Calculated properties

At the r2SCAN's bands fitted to HSE06's (with spin-orbit coupling) level, SnHfTe4 (No. 36) shows an energy gap Eg of the band structure used, at the HSE06+SOC level of 0.31 eV.

At the HSE06 level, InBiBa2S5 (No. 36) shows a formation energy from the elements of -1.39 eV/atom.